| Crystal | Space group | Method | Volume [Å³/atom] |
|---|---|---|---|
| Ta3Mn3Co3AlGa2 | Imm2 | DFT-r2SCAN | 12.8 |
| Mg2Au9 | C2/m | EAM (force field) | 17.5 |
| Cr2Al3 | P4132 | DFT-PBEsol | 13.4 |
| RuCo2Al | Fm-3m, #225 | PET-OMat-S (machine-learned potential) | 12.5 |
| thallous triiodide | Pnma, #62 | PET-OMAD-S (machine-learned potential) | 37.9 |
| Rh5Cu | P4/mmm, #123 | PET-OMat-S (machine-learned potential) | 13.7 |
| Pd7SnP2 | Fmmm, #69 | DFT-r2SCAN | 15.5 |
| Ge3SeS2 | Ima2, #46 | r2SCAN+rVV10 | 22.1 |